DFT results

1. MgSnGe2O6 [R3, no. 146]: HSE06 (remark: doubtful: it includes the strain energy of another functional's geometry) formation enthalpy -1.8 eV atom⁻¹
2. CsRb2MgBr5 [Immm, no. 71], neutral Rb-on-Cs antisite defect, supercell size: 36 atoms, reference: pure elements: r2SCAN E_form 0.3 eV
3. SrRuIrSi2 [I-4m2, no. 119]: MACE-MPA-0 (machine-learned potential) (remark: without LO-TO splitting) highest optical phonon frequency at Γ 354 cm-1
4. Ga6PAs5 [P31m, no. 157], substitutional S on the As site (site 2 of 2), substituted fraction x = 1/15: SevenNet-0 (machine-learned potential) substitutional energy -0.3 eV
5. hexagonal GaTe, substitutional Lu on the Te site, x_Lu = 6.25%: rev-vdW-DF2 density of states within about 0.4 eV of the Fermi energy 0.175 states/eV per atom
6. Ga7P6As [Cm, no. 8], neutral As-on-P antisite defect (site 6 of 6), supercell size: 28 atoms, reference: pure elements: HSE06 (remark: doubtful: it includes the strain energy of another functional's geometry) E_form 0.2 eV
7. Pt3Zn2(110) slab [P4/mmm, no. 123], 4.0 Å thick layer: PBEsol density of states within about 0.2 eV of the Fermi energy 0.602 states/eV per atom
8. GaAl3P4 [Pmm2, no. 25], -0.75% biaxial epitaxial strain on (100), i.e. {110} referred to the cubic parent cell: EV93 absorption edge at α = 10 μm⁻¹ 3.499 eV, reflectance (589 nm) 26.39 %, n(589 nm) 3.113, extinction coefficient at 589 nm 0.001, n(193 nm) 1.308, extinction coefficient at 193 nm 3.226